Within r²SCAN+rVV10, Ta3N5(001) (Cmcm) with a RbLuS2(0001) (R-3m) overlayer is found to have a separation work of 0.258 J/m2, a shortest film–substrate distance of 3.25 Å and an interface dipole of -1.68 eV. Au(111) (Fm-3m) with a HfTe2(0001) (P-3m1) overlayer was studied in r²SCAN+rVV10, where its separation work equals 0.753 J/m2, its shortest film–substrate distance equals 2.79 Å and its contact potential difference equals -0.404 eV. Within r2SCAN meta-GGA, Cr3Al on amorphous Al2O3 (remark: a learned potential made the glass) is found to have a work function of the metal surface exposed by separating the interface of 4.17 eV and a W_sep (unrelaxed) of 1.80 J/m2. Within r²SCAN+rVV10 with HSE06 band edges, a film of Li2S(110) (Fm-3m) on SnO2(110) (P42/mnm), lattice match 2 is found to have a valence band lineup (Li2S measured from SnO2) of 1.61 eV and a conduction band lineup (Li2S measured from SnO2) of 3.08 eV.